Simulation summary

- Cu2HgSiS4 [Pc, no. 7]: r2SCAN meta-GGA cell volume per atom 19.3 Å³ per atom
- Sc2GeSi2 [P4/mbm, no. 127]: DFT (PBEsol) cell volume per atom 17.4 Å³ per atom